DFT results

At the r2SCAN+rVV10 level, B-substituted wurtzite AlN (4.17% cation-site substitution) (film orientation (0001), 0% biaxial strain, Al$_{46}$B$_2$N$_{48}$ simulation cell, one quasi-random structure) shows an average volume per cation of 20.32 Å³, a c/a ratio of 1.603, a u$_{avg}$ (wurtzite internal parameter) of 0.3814 and an average biaxial film stress σ$_f$ (compressive negative) of 0.0 GPa.

According to rev-vdW-DF2, the reaction cyclo[CCHCHCHCHCH]* → CHCHCHCHCCH* on Mo(111) (remark: not checked against measurements) has a reaction energy with each species adsorbed separately of -0.45 eV.

At the r2SCAN+rVV10 level, the reaction FC6H4NH2 → FC6H4NH2* (which only swaps a proton with the surface) on a-HfO$_2$ slab with 6.7 surface OH per nm² (A = 1.19 nm² per cell) (remark: not checked against measurements; one patch of a glass that a learned potential made; other bonds change too; the step only swaps a proton, and leaves the molecule whole) shows a ΔE$_r$ for forming the adsorbed products from the non-interacting reactants of -1.39 eV.

At the CCSD(T)//ωB97X-D3(BJ) level, the gas-phase dissociative electron attachment e⁻ + Sr(O2CH) → Sr + O2CH⁻ (remark: not checked against measurements) shows a thermochemical threshold at 0 K of 1.22 eV.

At the LAK on r2SCAN geometries level, an O atom (bonded to 1 In, 1 Ga and 1 Zn; 3.26 Å from the defect) at interstitial H (charge +1; as a hydroxyl; nearest metals Zn at 2.6 Å, Zn at 2.6 Å, In at 2.8 Å, In at 2.9 Å and Ga at 3.2 Å) in amorphous InGaZnO$_4$ with a low mass density of 5.24 g cm⁻³ (remark: such values missed their lab check; a learned potential made the glass) shows a ¹⁷O C_Q of -4.94 MHz.

According to r²SCAN, interstitial O in a stack of monoclinic HfO2(010) between TiN(001) electrodes with 7.5 more O per nm² (9.9 Å from the electrode's outer plane at interface 2, in the monoclinic HfO2, 9.4×10¹³ per cm²) (remark: one site in one model) has a formal charge state of the defect at the electrode's E$_F$ of -2 e, a number of electrons donated to the metal gate by the defect, Bader partitioning of -0.68, a Q$_{Bader}$(O) of -1.32 e and a shortest bond distance from the O atom, to a neighboring Hf of 2.08 angstrom.

At the RPBE//rev-vdW-DF2 level, the reaction MoO(OH)Cl2* → MoOCl2* + OH* on Si-terminated Mo3Si(110) shows an activation energy (E$_a$) relative to the adsorbed reactant state of 0.34 eV.

According to HSE06 on r2SCAN geometries, an O atom (bonded to 2 Ga and 1 Zn; 2.99 Å from the defect) at interstitial H (charge -1; as a hydroxyl; nearest metals Ga at 2.6 Å, In at 2.6 Å, Ga at 2.6 Å, In at 2.7 Å and Ga at 3.1 Å) in amorphous In-Ga-Zn oxide (In:Ga:Zn = 2:2:1) (remark: such values missed their lab check; a learned potential made the glass; it may ionize in a larger cell; metals trap two of the electrons, and in HSE06 such forms are almost never as stable as charge +1) has a ¹⁷O C_Q of 6.12 MHz.